DFT results

Q: What does LDA give for Cu1 Ga1 Ir1 Zn1 [I-4m2, tetragonal] (remark: doubtful: it includes the strain energy of another functional's geometry)?
A: The enthalpy of formation is -0.26 eV per atom.